First-principles data

Q: What does DFT (LDA) give for TiTaNbC3 (I4mm) (+0.8% biaxial strain in the (001) plane)?
A: The mean atomic volume is 10.6 Å^3/atom.

Task: estimate the PET-OMat-S+D3(BJ) (machine-learned potential) result for HfZr2TiO8 (Pm) (-1.5% biaxial strain in the (100) plane).
Answer: mean atomic volume 11.1 Å^3/atom